bixbyite In2O3 in Ia-3, Hf on In's site next to interstitial O, charge 0, spin 1/2, on the In site with 6 O at a mean 2.19 Å, about C1 symmetry, nucleus: In with 6 O at 2.09 to 2.22 Å, 3.8 Å from the atom with the most spin by hybrid DFT (HSE06) (remark: this charge is never the stable one; the isotropic part lacks core polarization) → principal ¹¹⁵In hyperfine coupling constant of smallest magnitude -35.7 MHz, principal ¹¹⁵In hyperfine coupling constant of intermediate magnitude -44.5 MHz, ¹¹⁵In HFC tensor principal value of greatest magnitude -44.7 MHz
ZnGaInO₄ in P2/m, #10, Sn-vacancy pair (Sn(In)–V(In)), Ga and Zn ordered in rows, charge -1, spin 1/2, on the In site with 6 O at a mean 2.19 Å and the In site with 6 O at a mean 2.19 Å, about C1 symmetry, nucleus: In with 6 O at 2.11 to 2.27 Å, 3.98 Å from the atom with the most spin by hybrid DFT (HSE06) (remark: the isotropic part lacks core polarization) → principal ¹¹⁵In hyperfine coupling constant of smallest magnitude -2.70 MHz, principal ¹¹⁵In hyperfine coupling constant of intermediate magnitude -3.41 MHz, ¹¹⁵In HFC tensor principal value of greatest magnitude -3.47 MHz